1. C10H24BrN2NaO5 in C2: r2SCAN+rVV10 average electron effective mass 5.70 m_e
2. SrPd3Sn in Imma: r2SCAN meta-GGA imaginary part of the dielectric constant due to interband transitions at 3 eV 9.8, imaginary part of the dielectric constant due to interband transitions at 5 eV 4.2
3. Nb2Ni9Au in P4/mmm: r2SCAN meta-GGA density of states at the Fermi level with spin-orbit coupling 0.27 per eV per atom
4. Sr5Tl3 in I4/mcm: r2SCAN meta-GGA fractional change in magnetic moment per fractional change in volume -0.18, modulus of hydrostatic compression 22.4 GPa
5. YIr3Cu2 in P6/mmm: r2SCAN meta-GGA volume 16.1 Å³ per atom
6. Pd2Au2Zn3 in C2/m: r2SCAN meta-GGA G-modulus 38.6 GPa, Young modulus 106 GPa, Poisson ratio (ν) 0.37, density ρ 12 g/cc, modulus of hydrostatic compression 130 GPa, universal anisotropy index A^U 2.0
7. Cs4AuI3 in Cmmm: r2SCAN+rVV10 enthalpy of formation -1.37 eV per atom
8. La6AgIn5 in Cmmm: r2SCAN meta-GGA average interband ε₂ between 800 and 2500 nm 35